formula  case  method  remark  result
adlayer of EtCp on Al-terminated Ni2Al3(10-11)  slab area 1.93 × 10⁻¹⁴ cm² per cell  optB88-vdW//rev-vdW-DF2  not checked against measurements  mean formation energy per adsorbate (0.5 per nm², against CH4(g) and H2(g)) 5.20 eV; mean formation energy per adsorbate (1.0 per nm², against CH4(g) and H2(g)) 5.24 eV; mean formation energy per adsorbate (1.6 per nm², against CH4(g) and H2(g)) 5.36 eV; mean formation energy per adsorbate (2.1 per nm², against CH4(g) and H2(g)) 5.40 eV; mean formation energy per adsorbate (2.6 per nm², against CH4(g) and H2(g)) 5.53 eV; mean formation energy per adsorbate (3.1 per nm², against CH4(g) and H2(g)) 5.76 eV
an adlayer of atomic O on Al/Ru-terminated RuAl(110)  1.01 nm² cell  RPBE//rev-vdW-DF2  not checked against measurements  mean formation energy per adsorbate (1.0 per nm², against O2(g)) -2.64 eV; mean formation energy per adsorbate (3.9 per nm², against O2(g)) -2.65 eV; mean formation energy per adsorbate (5.9 per nm², against O2(g)) -2.67 eV; mean formation energy per adsorbate (7.9 per nm², against O2(g)) -2.66 eV